Calculated properties

crystal  space group  case  theory  remark  result
hexagonal HgCdS₂ (101̄0) surface  P6₃mc, no. 186  t_film = 3.6 Å  DFT-PBEsol  -  avg. NN distance rNN 2.449 Å; slab thickness between the outermost nuclei 2.391 Å; minimum interatomic distance 2.447 Å
tetragonal ScSnSe₂I (100) surface  I4̄m2, no. 119  t_film = 6.8 Å  DFT-PBE  -  avg. NN distance rNN 2.703 Å; slab thickness between the outermost nuclei 6.403 Å; minimum interatomic distance 2.476 Å
orthorhombic SnSiO₄ (110) surface  C222₁, no. 20  t_film = 5.1 Å  DFT-r2SCAN  -  avg. NN distance rNN 1.696 Å; slab thickness between the outermost nuclei 2.924 Å; minimum interatomic distance 1.605 Å
monoclinic Al₄GeO₈ (001) surface  C2/m, no. 12  t_film = 15.2 Å  DFT-PBE  -  avg. NN distance rNN 1.801 Å; slab thickness between the outermost nuclei 14.44 Å; minimum interatomic distance 1.726 Å
Ga2AlAs2Sb  Cm  (010) surface, 4.2 Å film  DFT-PBE  -  avg. NN distance rNN 2.474 Å; slab thickness between the outermost nuclei 3.002 Å; minimum interatomic distance 2.425 Å
monoclinic WMoTe₄  Pm, no. 6  two-dimensional crystal, 2 layers thick  PBE+D3(BJ)  -  avg. NN distance rNN 2.734 Å; vertical height h between the lowest and highest atoms 10.95 Å; mean interlayer spacing ⟨d⟩ 6.811 Å
gamma-SnF2  P41212  (101) surface, 8.6 Å film  DFT-PBEsol  doubtful  avg. NN distance rNN 2.114 Å; minimum interatomic distance 2.082 Å
beta-FeB (001) surface  -  t_film = 6.0 Å  DFT-PBE  -  avg. NN distance rNN 1.896 Å; slab thickness between the outermost nuclei 4.919 Å; minimum interatomic distance 1.667 Å
monoclinic InGa₂Se₃  Cm, no. 8  two-dimensional crystal, 2 layers thick  r²SCAN+D3(BJ)  -  avg. NN distance rNN 2.499 Å; vertical height h between the lowest and highest atoms 13.40 Å; mean interlayer spacing ⟨d⟩ 8.237 Å
WMo  Imma  (001) surface, 13.5 Å film  DFT-PBE  -  avg. NN distance rNN 2.692 Å; slab thickness between the outermost nuclei 11.10 Å; minimum interatomic distance 2.648 Å
trigonal ZrSSe  P3̄m1, no. 164  two-dimensional crystal, 2 layers thick  PBE+D3(BJ)  -  avg. NN distance rNN 2.613 Å; vertical height h between the lowest and highest atoms 9.315 Å; mean interlayer spacing ⟨d⟩ 5.971 Å
cubic TaW₃ (110) surface  Fm3̄m, no. 225  t_film = 4.5 Å  DFT-PBEsol  -  avg. NN distance rNN 2.609 Å; slab thickness between the outermost nuclei 2.350 Å; minimum interatomic distance 2.584 Å
SnPbS₂  -  thin film exposing the (110) face, film thickness ~12 Å, {100}-oriented with respect to the parent cubic axes, Hg in place of the outermost Pb  rev-vdW-DF2  -  avg. NN distance rNN 2.763 Å; vertical height h between the lowest and highest atoms 9.061 Å; shortest interatomic distance between a substituted site and the remainder of the film 2.874 Å
trigonal Al₂O₃ (0001) surface  P3₁21, no. 152  t_film = 8.3 Å  DFT-PBEsol  -  avg. NN distance rNN 1.711 Å; slab thickness between the outermost nuclei 6.784 Å; minimum interatomic distance 1.669 Å
alpha-ZrSi (010) surface  Pnma, no. 62  t_film = 3.8 Å  DFT-PBEsol  -  avg. NN distance rNN 2.549 Å; slab thickness between the outermost nuclei 2.056 Å; minimum interatomic distance 2.392 Å
Tl2ClI  Amm2  sheet, 2 layers  rev-vdW-DF2  -  avg. NN distance rNN 3.130 Å; vertical height h between the lowest and highest atoms 9.581 Å; mean interlayer spacing ⟨d⟩ 6.206 Å
pyrite-type PdSe₂ (001) surface  -  t_film = 6.2 Å  DFT-PBE  -  avg. NN distance rNN 2.488 Å; slab thickness between the outermost nuclei 4.842 Å; minimum interatomic distance 2.457 Å
rhombohedral RbGdS₂ (112̄0) surface  R3̄m, no. 166  t_film = 6.1 Å  DFT-PBEsol  -  avg. NN distance rNN 2.810 Å; slab thickness between the outermost nuclei 4.613 Å; minimum interatomic distance 2.600 Å
fcc Co (111) surface  -  t_film = 6.0 Å  DFT-PBEsol  -  avg. NN distance rNN 2.427 Å; slab thickness between the outermost nuclei 3.944 Å; minimum interatomic distance 2.427 Å
L10 NiFe (110) surface  P4/mmm, no. 123  t_film = 7.0 Å  DFT-PBEsol  -  avg. NN distance rNN 2.431 Å; slab thickness between the outermost nuclei 5.217 Å; minimum interatomic distance 2.422 Å
wurtzite CdSe (101̄0) surface  -  t_film = 11.4 Å  DFT-PBE  -  avg. NN distance rNN 2.632 Å; slab thickness between the outermost nuclei 9.371 Å; minimum interatomic distance 2.561 Å
SnPtSeS₃  -  two-dimensional crystal  DFT-PBEsol  -  avg. NN distance rNN 2.436 Å; vertical height h between the lowest and highest atoms 3.146 Å; a-axis length 7.255 Å; length of lattice vector b 12.52 Å; average distance from S to its 3 nearest neighbors 2.467 Å; average distance from Se to its 3 nearest neighbors 2.619 Å
rhombohedral GaP (112̄0) surface  R3̄m, no. 166  t_film = 5.8 Å  DFT-PBE  -  avg. NN distance rNN 2.287 Å; slab thickness between the outermost nuclei 4.305 Å; minimum interatomic distance 2.179 Å
orthorhombic PdNi (100) surface  Pmmn, no. 59  t_film = 9.4 Å  DFT-PBE  -  avg. NN distance rNN 2.498 Å; slab thickness between the outermost nuclei 8.141 Å; minimum interatomic distance 2.446 Å